Calculated properties

| compound | space group | case | theory | remark | result |
|---|---|---|---|---|---|
| Si | Fd$\bar{3}$m | Mg interstitial at the 30° Shockley partial dislocation, Burgers vector 1/6⟨112⟩, line along ⟨110⟩, glide plane (111), core structure: glide set, with its core atoms paired along the line, one defect per 15.4 Å of line | r2SCAN | - | d$_{NN}$(Mg), bulk, q = +2 2.5 angstrom; Löwdin atomic charge on Mg in the bulk (q = +2) 1.61 e |
| second intermediate in the aqueous cleavage of the Si-O bond of Si(OH)2F-OSi(OH)3 (a cluster model of SiO2) by HF with H3PO4 | - | 3 further explicit waters, etchant at 1 mol/L, its parts already together, associative path; at this point: adduct | ωB97M-V/SMD//B3LYP-D4 | - | bond order (Wiberg) of the Si–O linkage to the departing fragment 0.42; IAO partial charge of the central Si 1.99 e; intrinsic atomic orbital (IAO) charge of the departing oxygen -0.89 e |
| Cu$_2$O(100) with 5.6 bridging OH/nm² (model of native copper oxide) | - | H2O adsorbed on a full inhibitor layer of (dimethylamino)trimethylsilane (bound by SiMe3(NMe2) + H* → SiC3H9* + C2H7N; 2.8 per nm²), lateral cell area: 1.43 nm² | r2SCAN+rVV10 | this method missed its lab check on layers' densities and losses | molecular adsorption energy (negative if bound) -0.31 eV |
| rutile modification of TiO$_2$ | - | (101)-oriented film under 0% biaxial strain, space group I212121 | PBEsol | not checked against measurements; its symmetry isn't settled | strain energy E$_{strain}$ relative to the zero-stress cell 0.0 meV per formula unit; in-plane stress (σ$_{xx}$ + σ$_{yy}$)/2 (tensile positive) 0.0 GPa |